DFT (r2SCAN) gives a neutral chromium-on-titanium antisite defect (Cr_{Ti}) in CrTi2CN2 (Immm) (30-atom supercell, referenced to the pure elements) a formation energy of 2.3 eV.

MS1 predicts that the (10-10) face of CrLiRb2Br6 (P-3m1) (12.6 Å thin film) has a theoretical band gap of 2.6 eV.

hybrid DFT (HSE06) gives the (001) surface of NbSeI (F-43m) (10.7 Å film) a theoretical smallest direct gap of 1.159 eV.

r²SCAN+SOC gives the (001) face of Pd4PtRh (C2/m) (12.6 Å thin film) a work function of 4.9 eV.

PBEsol+DMFT gives cubic perovskite MoBaO3 (Pm-3m) a largest lasting moment of a d shell in the paramagnet of 0.501 μB and a largest instantaneous moment of a d shell of 1.792 μB.

hybrid DFT (HSE06) predicts that Mo substituting for Ta in Ba2LaTaO6 (C2/m) (1 in 4) has a lattice constant a of 10.48 Å, a lattice constant b of 6.087 Å, a lattice constant c of 6.145 Å, a mean distance from the doped site to its 6 nearest neighbours of 1.975 Å and a change in volume per atom of -0.415 %.

DFT (r2SCAN) gives MoW4Ta2 (Cm) a lattice constant a of 18.35 Å, a lattice constant b of 4.517 Å, a lattice constant c of 2.777 Å, a density of 17.31 g/cm³, a mean distance to the nearest neighbour of 2.752 Å and a β of the conventional cell of 95.88 °.

DFT (PBEsol) gives Ge substituting for Al (site 1 of 3) in RuCu4Al10 (I4/mmm) (1 in 20) a density of states within about 0.4 eV of the Fermi level of 0.368 states/eV per atom.